orthorhombic Co-Pt-Al compound Co$_3$Pt$_3$Al$_2$ (Fmmm, No. 69); MACE-MPA-0 (machine-learned potential); formation energy per atom: -0.47 eV atom⁻¹